First-principles data

compound; symmetry; system; functional; remark; result
NbAu; Cmme, no. 67; -; DFT (PBEsol); -; "density of states within about 0.2 eV of the Fermi level 0.623 states/eV per atom; mean Fermi velocity 5.294 10⁵ m/s; shear modulus (Hill average) 36.10 GPa; Young's modulus (Hill average) 101.7 GPa; Poisson's ratio (Hill average) 0.408; longitudinal speed of sound in a polycrystal 4.076 km/s"
Lu3NbN4; Cmmm, no. 65; -; HSE06 hybrid DFT; -; density of states within about 0.2 eV of the Fermi level 0.185 states/eV per atom
Fe5Ni; P4/mmm, no. 123; +3% strain along [001], no Poisson relaxation; DFT (PBEsol); not the ground state; "density of states within about 0.2 eV of the Fermi level 0.873 states/eV per atom; spin polarisation near the Fermi level -4.31 %; largest spin moment on one atom 2.407 μB; energy relative to the unstrained cell 9.609 meV/atom; uniaxial stress, positive in tension 9.276 GPa"
NbFe4Au; F-43m, no. 216; keeping the ZrFe4Au lattice; HSE06 hybrid DFT; -; "density of states within about 0.2 eV of the Fermi level 0.347 states/eV per atom; spin polarisation near the Fermi level -0.80 %; largest spin moment on one atom 3.135 μB"
Pb2Fe2OS2F2; I4/mmm, no. 139; -2% (001) biaxial strain; DFT-LDA; -; "density of states within about 0.2 eV of the Fermi level 0.595 states/eV per atom; spin polarisation near the Fermi level -41.99 %; largest spin moment on one atom 2.980 μB"
ZrMoN; P4/nmm, no. 129; -; r2SCAN meta-GGA; -; "density of states within about 0.2 eV of the Fermi level 0.398 states/eV per atom; Drude plasma energy (mean over directions) 5.013 eV; Drude plasma energy (in the basal plane) 5.158 eV; Drude plasma energy (along c) 4.707 eV; resistivity times mean free path, ρλ (mean over directions) 12.44 10⁻¹⁶ Ω m²; resistivity times mean free path, ρλ (in the basal plane) 12.20 10⁻¹⁶ Ω m²"
CuO; P42/mmc; -; DFT (PBEsol); -; "density of states within about 0.2 eV of the Fermi level 0.546 states/eV per atom; mean Fermi velocity 3.053 10⁵ m/s; Drude plasma energy (mean over directions) 3.703 eV; Drude plasma energy (in the basal plane) 3.116 eV; Drude plasma energy (along c) 4.658 eV; resistivity times mean free path, ρλ (mean over directions) 11.90 10⁻¹⁶ Ω m²"
LaCo2BGe; I4mm; -; DFT (PBEsol); -; "density of states within about 0.2 eV of the Fermi level 0.570 states/eV per atom; shear modulus (Hill average) 71.16 GPa; Young's modulus (Hill average) 179.0 GPa; elastic constant C11 233.0 GPa; elastic constant C12 97.90 GPa; elastic constant C13 88.49 GPa"